DFT results

rutile stannic oxide in P42/mnm, no. 136, V(Sn) by r2SCAN with HSE06 band edges => E_ZPL (electron capture, initial charge +1) 1.50 eV, reorganization energy for electron capture by the q = +1 defect 0.54 eV, avg. phonon energy (e⁻ capture at q = +1) 63 meV, lower limit on the Huang–Rhys factor for electron capture by a center of charge +1 8.6, classical barrier height Eb for radiationless electron capture at defect charge +1 0.42 eV, peak emission energy Eem for electron capture at charge +1 (if radiative) 0.96 eV
Sn2O(SO4) in P-421c, C on O's site, site 8e at 0.17 0.19 0.65, in the growth that favours it most by r2SCAN with HSE06 band edges => E_form at the VBM (q = +4) 2.13 eV, E_form at the VBM (q = +3) 3.41 eV, E_form at the VBM (q = +1) 4.16 eV, E_form at the VBM (q = 0) 5.65 eV, E_form at the VBM (q = -1) 7.09 eV, E_form at the VBM (q = -2) 9.36 eV
NdCoSi3(001) surface in I4mm, no. 107, top layer Nd, then Si and, on the other side, top layer Co, then 2 Si by r2SCAN => surface energy γ̄ (mean of top and bottom surfaces) 1.81 J/m^2, average isotropic surface stress (positive = tensile) 0.5 N/m
Cu2MgGeTe4 in I-42m, no. 121, Zn(Cu), in the growth limit that most favours this defect by r2SCAN+rVV10 with HSE06 band edges => defect formation energy at mid-gap 0.39 eV
GaAlTe3 in Cc, no. 9, Te(Ga) by r2SCAN+rVV10 with HSE06 band edges => number of singly occupied orbitals in the +1 charge state 0.00, number of singly occupied orbitals in the 0 charge state 1, number of singly occupied orbitals in the -1 charge state 0.00, number of singly occupied orbitals in the -2 charge state 1, number of singly occupied orbitals in the -3 charge state 0.00
LuCo2Ge2 in I4/mmm, (101) surface, ending in Co over Ge by r2SCAN => work function φ 4.8 eV
LaNiO3(100) surface in Pnma, no. 62, top layer O, then LaNiO by r2SCAN => work function φ 5.6 eV
cubic Laves phase NbBe2(100) surface, top layer half a layer of Nb, then 2 Be by r2SCAN => specific surface energy 2.6 J/m^2